Q: What does r2SCAN+U give for La2CoSnO6 [C2/m, monoclinic]?
A: The nearest neighbours (Sn–O) is 2.05 Å, the nearest neighbours (Co–O) is 2.07 Å and the nearest neighbours (La–O) is 2.36 Å.

Task: estimate the r2SCAN+U result for Ca2CrVO6 [P21/c, monoclinic].
Answer: nearest neighbours (V–O) 1.87 Å, nearest neighbours (Cr–O) 1.96 Å and nearest neighbours (Ca–O) 2.34 Å

Q: What does r2SCAN give for Ti4Ni3Ru [P4/mmm, tetragonal]?
A: The nearest neighbours (Ti–Ni) is 2.60 Å and the nearest neighbours (Ti–Ru) is 2.62 Å.

Task: estimate the r2SCAN result for SrRh4P3 [P4/mmm, tetragonal].
Answer: nearest neighbours (Rh–P) 2.32 Å and nearest neighbours (Sr–P) 3.25 Å